Simulation summary

r2SCAN predicts that Cr3N2 (C2/m) has a mean Bader charge (Cr) of 1.06 e and a mean Bader charge (N) of -1.59 e. r2SCAN gives IrMgSrO₆ (P312) a states at the Fermi level per eV per atom of its element (Sr 4d) of 0.074, a states at the Fermi level per eV per atom of its element (Ir 5d) of 0.95 and a states at the Fermi level per eV per atom of its element (O 2p) of 0.27. r2SCAN+rVV10 predicts that In₃ScHo₂Te₆ (C2/m) has a states at Fermi level with spin-orbit coupling of 0.06 per eV per atom. r2SCAN predicts that CdMg₂K₃H₉ (P3̄m1) has a hole mass (in the ab plane) of 0.60 m_e and a hole mass (along c) of 0.62 m_e.